clean strained-Si (001) surface (2×1, +1.5% in-plane strain), reaction GeH4(g) → GeH3* + H* (dissociative adsorption) at the two atoms of one dimer (bare Si and bare Si), periodic surface cell, 2.44 nm² by r2SCAN+rVV10 -> zero-point correction to the activation barrier (from the adsorbed state) -0.03 eV, zero-point correction to the transition-state energy (relative to the separated reactants) 0.00 eV, zero-point correction to the adsorption energy before reaction 0.03 eV, zero-point correction to the reaction energy (from the separated reactants to the product) 0.05 eV
H-covered (0001) surface of the 4H polytype of SiC, with bilayer steps, reaction SiH4(g) + H* → SiH3* + H2(g) (exchange with a surface group; the molecule's Si atom gives one of its own H atoms to the leaving group, and takes the surface's) at a surface C atom at a step's edge, periodic surface cell, 2.62 nm² by r2SCAN+rVV10 (remark: the saddle covers only a later part of the step) -> zero-point correction to the activation barrier (from the adsorbed state) -0.21 eV, zero-point correction to the transition-state energy (relative to the separated reactants) -0.19 eV
amorphous Si₃N₄ surface terminated with 4.3 NH₂ and 4.3 NH per nm², etch step (*N)2SiF2 + HF(g) + NH3(g) → (*N)SiF3 + *NH + NH3(g) (HF breaking the Si-N back bond, with NH3 as the proton's relay; once the site has reacted with 1 HF), reacting Si: initial d(Si-F) = 1.59, 1.61 Å, d(Si-N) = 1.73, 1.75 Å, 1.75 Å bond broken, 1.16 nm² supercell by r2SCAN+rVV10 (remark: one patch of a glass that a learned potential made; one site of one small amorphous model; the surface is metastable, as it has a lower form) -> zero-point correction to the activation barrier (from the adsorbed state) 0.09 eV, zero-point correction to the transition-state energy (relative to the separated reactants) 0.24 eV, zero-point correction to the co-adsorption energy of both molecules before reaction 0.16 eV
α-quartz SiO₂(0001) surface with 9.7 geminal OH groups per nm², etch step (*O)2Si(OH)2 + H2O(g) + H2O(g) → (*O)Si(OH)3 + *OH + H2O(g) (H2O breaking the Si-O back bond, with a second H2O as the proton's relay), supercell cross-section 1.44 nm² by r2SCAN+rVV10 -> zero-point correction to the activation barrier (from the adsorbed state) 0.00 eV, zero-point correction to the transition-state energy (relative to the separated reactants) 0.23 eV, zero-point correction to the co-adsorption energy of both molecules before reaction 0.23 eV, zero-point correction to the reaction energy (from the separated reactants to the separated products) 0.08 eV
hydrogen-passivated Si₀.₅Ge₀.₅(100)-2×1 surface with a single H bonded to every dimer atom, etch step (*Ge)2(*GeH)SiF + HF(g) → (*Ge)(*GeH)SiF2 + *GeH (HF breaking the Si-Ge back bond), site: Si, initial bonds: F 1.61 Å, Ge 2.38 Å, Ge 2.39 Å, Ge 2.45 Å, bond broken: 2.39 Å, cell area: 1.22 nm² by r2SCAN+rVV10 (remark: one random arrangement of the alloy) -> zero-point correction to the activation barrier (from the adsorbed state) -0.10 eV, zero-point correction to the transition-state energy (relative to the separated reactants) -0.04 eV, zero-point correction to the adsorption energy before reaction 0.06 eV, zero-point correction to the reaction energy (from the separated reactants to the product) 0.01 eV
otherwise H-covered Ge(110), reaction P(SiH3)3(g) → P(SiH3)2* + SiH3* (dissociative adsorption) at two bonded surface atoms (bare Ge and bare Ge), 1.36 nm² cell by r2SCAN+rVV10 -> zero-point correction to the activation barrier (from the adsorbed state) -0.02 eV, zero-point correction to the transition-state energy (relative to the separated reactants) 0.00 eV, zero-point correction to the adsorption energy before reaction 0.01 eV, zero-point correction to the reaction energy (from the separated reactants to the product) 0.01 eV
non-crystalline Al₂O₃ with 7.2 F atoms per square nanometre, ligand transfer F* + Hacac → acac* + HF, which hands acac to a top Al atom (originally bonded to 2 O and 2 F), 1.11 nm^2 surface supercell by r2SCAN+rVV10 (remark: one patch of a glass that a learned potential made; the surface is metastable, as it has a lower form) -> zero-point correction to the activation barrier (from the adsorbed state) -0.14 eV, zero-point correction to the transition-state energy (relative to the separated reactants) -0.05 eV, zero-point correction to the adsorption energy before reaction 0.09 eV, zero-point correction to the reaction energy (from the separated reactants to the separated products) -0.04 eV
W(110) surface, no adsorbates or surface termination groups, reaction H2O → OH* + H* (dissociative adsorption), periodic surface cell, 1.13 nm² by r2SCAN+rVV10 -> zero-point correction to the activation barrier (from the adsorbed state) -0.18 eV, zero-point correction to the transition-state energy (relative to the separated reactants) -0.10 eV, zero-point correction to the adsorption energy before reaction 0.08 eV, zero-point correction to the reaction energy (from the separated reactants to the product) -0.03 eV